First-principles data

Formula  Space group  Functional  K$_0$ [GPa]
Sc$_2$Al$_3$InN$_6$  C2/m  PET-MAD-S 1.6 (machine-learned potential)  219
Cs2SnGeBr4Cl2  Pmmm  PET-OMat-S (machine-learned potential)  21
ZnHgTe$_2$  P-4m2  r²SCAN  45
InGa$_2$Al$_3$P$_6$  P31m  GFN1-xTB (tight binding)  71